[v2-sregTM] intermetallic Pt2PdMn3 (#156), no spin: DOS near EF (about ±0.4 eV) = 1.419 states/eV per atom
[DFT (PBEsol)] intermetallic Fe3Pb4 (#12): DOS near EF (about ±0.4 eV) = 0.762 states/eV per atom, highest spin magnetic moment among all atomic sites = 2.384 Bohr magnetons
[HSEsol] Pb3MnBi2O9 (P-3m1): DOS near EF (about ±0.4 eV) = 0.069 states/eV per atom, spin polarization near the Fermi level = 11.04 %, highest spin magnetic moment among all atomic sites = 3.019 Bohr magnetons
[vdW-DF-C09] Ni2ZrSiGe (#107): DOS near EF (about ±0.4 eV) = 0.634 states/eV per atom
[r2SCAN meta-GGA] Ti3Co3RuAl (C2221), +4.5% shear strain between [100] and [010]: DOS near EF (about ±0.4 eV) = 0.400 states/eV per atom, spin polarization near the Fermi level = 78.01 %, highest spin magnetic moment among all atomic sites = 1.215 Bohr magnetons
[DFT-LDA] WRu6Al5 (Cmmm): DOS near EF (about ±0.4 eV) = 0.524 states/eV per atom
[r2SCAN meta-GGA] Ir2CoZn (C2/m), spins parallel: DOS near EF (about ±0.4 eV) = 0.734 states/eV per atom, spin polarization near the Fermi level = -33.89 %, highest spin magnetic moment among all atomic sites = 2.093 Bohr magnetons
[HSE06 hybrid DFT] intermetallic MnCo2Ni9 (#123): DOS near EF (about ±0.4 eV) = 0.289 states/eV per atom, spin polarization near the Fermi level = -34.35 %, highest spin magnetic moment among all atomic sites = 3.936 Bohr magnetons
[DFT (PBEsol)] Ta4ReWMnV (Pmm2): DOS near EF (about ±0.4 eV) = 0.676 states/eV per atom
[r2SCAN meta-GGA] Hg2Mg4STe5 (#156): DOS near EF (about ±0.4 eV) = 0.254 states/eV per atom
[BEEF-vdW] intermetallic Fe7Co3PdNi3 (#99), +1.8% shear strain between [001] and [100]: DOS near EF (about ±0.4 eV) = 0.909 states/eV per atom, spin polarization near the Fermi level = -59.30 %, highest spin magnetic moment among all atomic sites = 2.759 Bohr magnetons
[HISS] intermetallic TaVNi4 (#59): DOS near EF (about ±0.4 eV) = 0.301 states/eV per atom
[DFT (PBEsol)] intermetallic Ta4CrFe3 (#123): DOS near EF (about ±0.4 eV) = 0.823 states/eV per atom, spin polarization near the Fermi level = 39.97 %, highest spin magnetic moment among all atomic sites = 1.013 Bohr magnetons
[DFT (PBEsol)] MoBaAsO6 (#149): DOS near EF (about ±0.4 eV) = 0.198 states/eV per atom, spin polarization near the Fermi level = 1.20 %, highest spin magnetic moment among all atomic sites = 0.062 Bohr magnetons
[r2SCAN meta-GGA] intermetallic CrCo (#221): DOS near EF (about ±0.4 eV) = 1.125 states/eV per atom, spin polarization near the Fermi level = -23.28 %, highest spin magnetic moment among all atomic sites = 2.718 Bohr magnetons
[HISS] titanium niobium carbide TiNbC (#156), P3m1 order with 25% unlike pairs: DOS near EF (about ±0.4 eV) = 0.495 states/eV per atom
[DFT (PBEsol)] plutonium germanide PuGe3 (#221) (remark: not the ground state): DOS near EF (about ±0.4 eV) = 1.273 states/eV per atom, highest spin magnetic moment among all atomic sites = 4.633 Bohr magnetons
[DFT (PBEsol)] Nb3GeO6 (P6322): DOS near EF (about ±0.4 eV) = 0.430 states/eV per atom
[DFT (PBEsol)] intermetallic AgAuAl (#65): DOS near EF (about ±0.4 eV) = 0.243 states/eV per atom, energy relative to the Fmm2 ordering = 16.77 meV atom⁻¹
[rSCAN] intermetallic Y2HfZrZn12 (#187): DOS near EF (about ±0.4 eV) = 0.410 states/eV per atom
[PBEsol+SOC] Cr2FeCo9N3 (P-3m1): DOS near EF (about ±0.4 eV) = 1.006 states/eV per atom, highest spin magnetic moment among all atomic sites = 3.102 Bohr magnetons, largest absolute orbital contribution to an atom's magnetic moment = 0.066 Bohr magnetons
[GFN1-xTB (tight binding)] Zr4S5Se2Te (#156), at 2 GPa (remark: doubtful: it relaxed to a cell whose proportions differ from the given one's by over 8%): DOS near EF (about ±0.4 eV) = 0.885 states/eV per atom
[rev-vdW-DF2] NbWSeTe3 (#156), +1.5% shear strain between [1-100] and [11-20]: DOS near EF (about ±0.4 eV) = 0.512 states/eV per atom, elastic strain energy = 0.384 meV atom⁻¹, shear stress component = 0.386 GPa
[DFT (PBEsol)] cobalt gallium boride Co21Ga2B6 (#225), at 2 GPa: DOS near EF (about ±0.4 eV) = 1.175 states/eV per atom, spin polarization near the Fermi level = -40.34 %, highest spin magnetic moment among all atomic sites = 1.564 Bohr magnetons
[DFT (PBEsol)] L12 Pd3Fe (#221), spins alternating (001) planes: DOS near EF (about ±0.4 eV) = 1.047 states/eV per atom, highest spin magnetic moment among all atomic sites = 3.265 Bohr magnetons, energy relative to the ferromagnetically initialized state = 45.80 meV per Fe atom [observed: Pd3Fe (Cu3Au type, Pm-3m): ordered moment = 3.1 μB (for Fe, atomically ordered, neutron diffraction)]
[OFR2] WTa2Al8 (C2/m), -3% uniaxial strain along [001]: DOS near EF (about ±0.4 eV) = 0.379 states/eV per atom
[HSE06 hybrid DFT] gold zinc arsenide AuZnAs (#111) (remark: doubtful): DOS near EF (about ±0.4 eV) = 0.267 states/eV per atom
[DFT (PBEsol)] LaRu12B6 (R-3m): DOS near EF (about ±0.4 eV) = 0.738 states/eV per atom, arithmetic mean of the Voigt and Reuss shear moduli = 111.9 GPa, Young's modulus E in the Hill approximation = 294.8 GPa, elastic stiffness c11 = 420.3 GPa, elastic stiffness c12 = 202.7 GPa, elastic stiffness c13 = 190.1 GPa
[DFT (PBEsol)] MnAuZn6 (P4/mmm), spins ferromagnetic: DOS near EF (about ±0.4 eV) = 0.352 states/eV per atom, spin polarization near the Fermi level = -21.35 %, highest spin magnetic moment among all atomic sites = 2.800 Bohr magnetons
[r2SCAN meta-GGA] intermetallic Nb6Mo5Pt (#71): DOS near EF (about ±0.4 eV) = 0.562 states/eV per atom
[r2SCAN meta-GGA] intermetallic SrAg3 (#62): DOS near EF (about ±0.4 eV) = 0.377 states/eV per atom, ΔE (vs. R-3m phase) = -26.51 meV atom⁻¹
[DFT (PBEsol)] titanium tantalum aluminum nitride Ti3TaAl2N2 (#164), -0.5% uniaxial strain along [11-20]: DOS near EF (about ±0.4 eV) = 0.389 states/eV per atom, elastic strain energy = 0.311 meV atom⁻¹, uniaxial normal stress (compression negative) = -1.461 GPa